SevenNet-l3i5 (machine-learned potential) gives monoclinic La2InGaO6 in C2/m, No. 12 (remark: doubtful: the cell and its end members may not have kept one structure) an energy of mixing from LaInO3 and LaGaO3 in the Imma structure of 11.55 meV/atom.